Calculated properties

Bi₃Se₄, phosphorus atom occupying a selenium lattice site (P_Se) (6-fold site) in a sheet, 1 in 16
functional: r2SCAN
remark: doubtful
work function: 4.64 eV

tellurium (Te), (101̄1) slab, about 15 Å thick
functional: PBE
work function: 5.01 eV

HfZrSiGe [Pmn2₁], (100) facet, 7.6 Å film
functional: PBEsol
work function: 3.62 eV

Ag₂CoSn [F4̄3m], (110) facet, 4.5 Å film
functional: PBEsol
work function: 4.37 eV

EuO [Fm-3m], (110) surface, 5.3 Å film
functional: PBEsol
work function: 2.29 eV
measured: EuO (Fm-3m): work function 2 eV

PtPdSi₂ [Pmc2₁], (010) facet, 6.0 Å film
functional: WC
work function: 4.97 eV

Hf₂SSe₂Te, isolated sheet
functional: PBEsol
work function: 4.91 eV

VMoAs₂ [P3̄m1], (101̄0) facet, 11.4 Å film
functional: LDA
work function: 4.92 eV